Calculated properties

DFT (r2SCAN) run on Ta2NbCo9 intermetallic (R-3m) finished: density = 11.50 g/cm3, energy above the convex hull of competing phases = 28 meV per atom, cohesive energy Ec = 5.47 eV atom⁻¹, D(EF) = 0.74 per eV per atom